gas-phase dissociation SiH3CH2SiH2Me⁺ → SiH3CHSiH2CH3 + H⁺, parent molecule: 1,3-disilabutane; ωB97M-V//ωB97X-D3(BJ) (remark: not checked against measurements); ΔE_diss(0 K): 8.03 eV
Ir(111) with adsorbed cyclo-CCHCH(O)CHCHCH; rev-vdW-DF2 (remark: this method missed its lab check); formation energy referenced to gas-phase H2O, CH4 and H2: 6.07 eV